Calculated properties

[DFT (LDA)] WMoSi4, (100) film, film thickness ca. 8 Å, Miller indices {001} referred to the underlying tetragonal lattice: density of states within about 0.2 eV of the Fermi level = 0.560 states/eV per atom
[DFT-PBE] face-centered cubic gold, (110)-oriented surface, film thickness 7.2 Å: density of states within about 0.2 eV of the Fermi level = 0.321 states/eV per atom
[DFT-PBEsol] La2Sb (space group I4/mmm, #139): density of states within about 0.2 eV of the Fermi level = 1.362 states/eV per atom
[DFT (LDA)] ReSSe (space group P-3m1, #164), sheet, 2L: density of states within about 0.2 eV of the Fermi level = 0.609 states/eV per atom
[SCC-DFTB (tight binding)] 4H-Ag (space group P63/mmc), (0001) surface, 7.0 Å film: density of states within about 0.2 eV of the Fermi level = 0.375 states/eV per atom
[DFT-PBEsol] ScVMnCo (space group P4mm, #99), (110)-oriented surface, film thickness 4.1 Å (remark: doubtful): density of states within about 0.2 eV of the Fermi level = 1.044 states/eV per atom
[DFT-PBEsol] Ga3AsBi2 (space group Imm2, #44), (010)-oriented surface, film thickness 13.0 Å: density of states within about 0.2 eV of the Fermi level = 0.042 states/eV per atom
[DFT-r2SCAN] Pt3TeSSe4 (space group Cm, #8), (010)-oriented surface, film thickness 5.7 Å: density of states within about 0.2 eV of the Fermi level = 0.434 states/eV per atom
[DFT-r2SCAN] Ta2NbGe6, (001) film, about 14 Å thick ({0001} on the underlying hexagonal axes): density of states within about 0.2 eV of the Fermi level = 0.616 states/eV per atom
[DFT (LDA)] TaSnSe4 (space group P2/m): density of states within about 0.2 eV of the Fermi level = 0.435 states/eV per atom
[PBE+D3(BJ)] BeAlB (space group F-43m, #216), (110)-oriented surface, film thickness 3.5 Å (remark: doubtful): density of states within about 0.2 eV of the Fermi level = 0.185 states/eV per atom
[DFT-PBE] TiWGa6 (space group C2/m, #12), (010)-oriented surface, film thickness 3.8 Å: density of states within about 0.2 eV of the Fermi level = 0.732 states/eV per atom